Calculated properties

We ran r²SCAN+rVV10 on diamond(100)(2×1) + 7.9 F/nm², adsorbed on the bare symmetric-dimer surface (simulation cell with a 1.01 nm² cross-section parallel to the surface) (remark: from a provisional projection; r2SCAN+rVV10's magnetism here may be an artefact) and found that its bond-averaged F-C ICOHP for added F atoms with C coordination number 1 is -12.61 eV and its mean fluorine–carbon bond order (ICOBI) for added fluorine bound to 1 C is 0.90.